| Crystal | System | Functional | Remark | Result |
|---|---|---|---|---|
| amorphous HfO2 with 6.7 OH per nm² | trichloro(cyclopentadienyl)hafnium adsorbed on a full inhibitor layer of bis(dimethylamino)dimethylsilane (bound by SiMe2(NMe2)2 + H* → SiC4H12N* + C2H7N; 1.7 per nm²), less one molecule per cell,, 1.19 nm² cell | transition-state theory on ωB97M-V//r2SCAN+rVV10 | not checked against measurements; one patch of a glass that a learned potential made; with estimated vibrations | Arrhenius E_des for intact molecular desorption at 250 °C 1.35 eV; log10 k_des (k_des in s⁻¹) for desorption of the intact molecule at 150 °C 3.7; log10 k_des (k_des in s⁻¹) for desorption of the intact molecule at 250 °C 6.8; log10 k_des (k_des in s⁻¹) for desorption of the intact molecule at 350 °C 8.9 |
| OH-terminated amorphous Al2O3 (7.2 OH nm⁻²) | MoO2Cl2 adsorbed on a full inhibitor layer of ethanethiol (bound by EtSH + OH* → C2H5S* + H2O; 4.5 per nm²), less one molecule per cell,, 1.11 nm² cell | transition-state theory on optB88-vdW//r2SCAN+rVV10 | not checked against measurements; one patch of a glass that a learned potential made; the slab has a lower form; with estimated vibrations | Arrhenius E_des for intact molecular desorption at 400 °C 1.13 eV; log10 k_des (k_des in s⁻¹) for desorption of the intact molecule at 250 °C 7.2; log10 k_des (k_des in s⁻¹) for desorption of the intact molecule at 400 °C 9.7; log10 k_des (k_des in s⁻¹) for desorption of the intact molecule at 550 °C 11.2 |
| amorphous Si3N4 with 4.3 NH2 and 4.3 NH per nm², carrying the product of RuO4 → RuO4* (with new covalent bonds) | H2 adsorbed, 1.16 nm² cell | transition-state theory on HSE06-D3(BJ)//r2SCAN+rVV10 | not checked against measurements; one patch of a glass that a learned potential made; the precursor's own reaction is doubtful; the slab has a lower form | Arrhenius E_des for intact molecular desorption at 250 °C 0.01 eV; log10 k_des (k_des in s⁻¹) for desorption of the intact molecule at 150 °C 12.8; log10 k_des (k_des in s⁻¹) for desorption of the intact molecule at 250 °C 12.8; log10 k_des (k_des in s⁻¹) for desorption of the intact molecule at 350 °C 12.8; log10 k_des (k_des in s⁻¹) for desorption of the intact molecule at 450 °C 12.8 |
| hydroxylated monoclinic ZrO2(-111) with 4.5 bridging OH nm⁻² | bis(ethylcyclopentadienyl)ruthenium adsorbed on a full inhibitor layer of acetic acid (bound by AcOH + OH* → C2H3O2* + H2O; 4.5 per nm²), less one molecule per cell,, 1.33 nm² cell | transition-state theory on ωB97M-V//r2SCAN+rVV10 | not checked against measurements; with estimated vibrations | Arrhenius E_des for intact molecular desorption at 250 °C 1.22 eV; log10 k_des (k_des in s⁻¹) for desorption of the intact molecule at 150 °C 3.7; log10 k_des (k_des in s⁻¹) for desorption of the intact molecule at 250 °C 6.5; log10 k_des (k_des in s⁻¹) for desorption of the intact molecule at 350 °C 8.4 |
| bare ruthenium(0001) | tricarbonyl(trimethylenemethane)ruthenium adsorbed on a full inhibitor layer of thiophene (bound by thiophene → C4H4S*; 2.5 per nm²), less one molecule per cell,, 1.57 nm² cell | transition-state theory on optB88-vdW//r2SCAN+rVV10 | not checked against measurements; it binds more strongly between the inhibitors; with estimated vibrations | Arrhenius E_des for intact molecular desorption at 250 °C 0.74 eV; log10 k_des (k_des in s⁻¹) for desorption of the intact molecule at 150 °C 8.7; log10 k_des (k_des in s⁻¹) for desorption of the intact molecule at 250 °C 10.4; log10 k_des (k_des in s⁻¹) for desorption of the intact molecule at 350 °C 11.6 |
| clean Si0.5Ge0.5(100)-p(2×2) with buckled dimers | B2H6 adsorbed, 1.22 nm² cell | transition-state theory on rev-vdW-DF2//r2SCAN+rVV10 | not checked against measurements; one random arrangement of the alloy | Arrhenius E_des for intact molecular desorption at 250 °C 0.27 eV; log10 k_des (k_des in s⁻¹) for desorption of the intact molecule at 150 °C 12.1; log10 k_des (k_des in s⁻¹) for desorption of the intact molecule at 250 °C 12.7 |
| bare tungsten(110) | tetrakis(ethylmethylamido)hafnium adsorbed on a full inhibitor layer of acetylacetone (enol) (bound by Hacac → C5H7O2* + ½ H2; 2.7 per nm²), 1.48 nm² cell | transition-state theory on optB88-vdW//r2SCAN+rVV10 | not checked against measurements; with estimated vibrations | Arrhenius E_des for intact molecular desorption at 250 °C 0.98 eV; log10 k_des (k_des in s⁻¹) for desorption of the intact molecule at 150 °C 8.8; log10 k_des (k_des in s⁻¹) for desorption of the intact molecule at 250 °C 11.0; log10 k_des (k_des in s⁻¹) for desorption of the intact molecule at 350 °C 12.5 |
| clean TiN(100) surface | pyridine adsorbed, 1.16 nm² cell | transition-state theory on rev-vdW-DF2//r2SCAN+rVV10 | not checked against measurements | Arrhenius E_des for intact molecular desorption at 250 °C 0.90 eV; log10 k_des (k_des in s⁻¹) for desorption of the intact molecule at 150 °C 7.4; log10 k_des (k_des in s⁻¹) for desorption of the intact molecule at 250 °C 9.5; log10 k_des (k_des in s⁻¹) for desorption of the intact molecule at 350 °C 10.9; log10 k_des (k_des in s⁻¹) for desorption of the intact molecule at 450 °C 11.8 |